Simulation summary

When 3C-SiC is calculated with GGA-PBEsol (remark: doubtful: it includes the strain energy of another functional's geometry), the energy difference ΔE with respect to the Cm phase is -577.6 meV atom⁻¹.
When zinc-blende SiGe (space group #216) is calculated with GGA-PBE (remark: doubtful: it includes the strain energy of another functional's geometry), the energy difference ΔE with respect to the Cm phase is 4.65 meV atom⁻¹.